First-principles data

Al2SbAs (P-4m2), Mn on Al's site, an ordered alloy by r²SCAN+rVV10 => distance from the Mn atom to its nearest neighbour, As (charge 0) 2.50 Å, displacement of the Mn atom from the lattice site (charge 0) 0.13 Å, distance from the Mn atom to its nearest neighbour, As (charge -1) 2.52 Å, displacement of the Mn atom from the lattice site (charge -1) 0.11 Å